{"formula": "H3O⁺-assisted HF scission of the B–N bond in B(NH2)2–NHB(NH2)2 in water (boron nitride cluster model)", "case": "with 3 extra water molecules treated explicitly, 1 mol L⁻¹ preassembled etchant, via an associative pathway", "xc": "ωB97M-V/SMD//B3LYP-D4", "remark": "this method missed its lab check", "relative Gibbs energy of intermediate 4 (adduct, 25 °C, separated reactants taken as zero) [kJ mol⁻¹]": -81.9, "ΔG(TS5, B-N breaking) at 25 °C relative to separated reactants [kJ mol⁻¹]": -30.8, "ΔG of the product complex vs. separated reactants (25 °C) [kJ mol⁻¹]": -137.4}
{"formula": "neutral aqueous hydrolysis of Si(OSiH3)2F–OSiH3 (a cluster mimicking SiO2) at the Si–O bond", "case": "pure water, 3 explicit water molecules added, via the associative pathway", "xc": "ωB97M-V/C-PCM//B3LYP-D4", "remark": "this method missed its lab check", "relative Gibbs energy of intermediate 4 (adduct, 25 °C, separated reactants taken as zero) [kJ mol⁻¹]": 55.5}
{"formula": "Si-O bond breaking in silicon oxynitride (modeled by the cluster Si(NH2)2(OH)-OSiH3) by H2O with assistance from H3PO4 in aqueous solution", "case": "3 additional explicit water molecules, 1 M etchant, associative mechanism", "xc": "r²SCAN-D4/SMD//B3LYP-D4", "remark": "this method missed its lab check", "relative Gibbs energy of intermediate 4 (adduct, 25 °C, separated reactants taken as zero) [kJ mol⁻¹]": -65.9}
{"formula": "oxidation of the Ge–Si bond in SiGe (modeled as a Ge(SiH3)2(OH)-SiH3 cluster) by H2O2 together with F⁻ in aqueous solution", "case": "extra explicit H2O: 3, etchant: 1 M and preassociated, oxidation: multistep", "xc": "LC-ωPBE-D3(BJ)/SMD//B3LYP-D4", "remark": "this method missed its lab check", "Gibbs energy of the fourth intermediate relative to the separated reactants (with the bond broken and nothing in its place, 25 °C) [kJ/mol]": 62.2, "Gibbs energy of the fifth transition state relative to the separated reactants (Ge-O forms, O-O breaks and 3 H transfers, 25 °C) [kJ/mol]": 99.8, "ΔG of the product complex vs. separated reactants (25 °C) [kJ mol⁻¹]": -415.4}